{"formula": "Al on Si's site with added H near the interface of nitrided SiO2 on the polar faces of 4H-SiC", "case": "0.5 Å into the 4H-SiC from interface 1, the Si face, (0001), of 4H-SiC against nitrided SiO2", "xc": "HSE06 hybrid DFT", "remark": "one site in one model; its depth differs with its charge; this method missed its lab check", "thermodynamic transition level ε(0/-2) relative to the 4H-SiC valence band maximum [eV]": 2.29}